Calculations on an interstitial H atom (H(i)) in LaBiO4 (#15) with r2SCAN, against HSE06's band edges yield a formation energy of H_i⁺ at the VBM relative to H2 gas of -2.68 eV.
With hybrid DFT (HSE06), we obtain for Mg4SiS6 (#9) a net magnetization of 0.00 Bohr magnetons per atom.